We ran DFT (r2SCAN) on tetragonal AsAu2CuS4 (I-42m, tetragonal) and found that its density of states within about 0.2 eV of the Fermi energy is 0.108 states/eV per atom.